First-principles data

HSE06 run on substitutional N on the O site near the interface of Al₂O₃ on Al₀.₂₅Ga₀.₇₅N(0001), interface 1: amorphous Al₂O₃ on the (0001) Ga-terminated face of Al₀.₂₅Ga₀.₇₅N, site 1.0 Å into the Al₂O₃, bonded to 2 Al + 1 Ga (remark: one site in one model; this method missed its lab check) finished: isotropic N-14 hyperfine coupling constant of the atom with the largest spin density, charge state 0 = 30.2 MHz